Formula & Space group & Functional & Result \\
\hline
Sr2Pd5Sn4 & Fmmm & r²SCAN & nearest neighbours (Pd–Sn) 2.64 Å; nearest neighbours (Sr–Sn) 3.48 Å \\
LiGaNpCl6 & P4_2nm & r²SCAN+U & field gradient Vzz (Li) 0.021 ×10²¹ V/m²; field gradient's asymmetry (Li) 0.60; quadrupole coupling size (Li) 0.020 MHz; highest NQR line (Li) 0.011 MHz; field gradient Vzz (Ga) 0.39 ×10²¹ V/m²; field gradient's asymmetry (Ga) 0.31 \\
Rb8HBr3Cl4 & R-3m & r²SCAN+rVV10 & energy above hull 19 meV/atom; cohesive energy 3.07 eV/atom; density 3.04 g/cm³ \\
KHg2Np3Cl12 & C2/m & r²SCAN+U & energy above hull 199 meV/atom; density 3.13 g/cm³ \\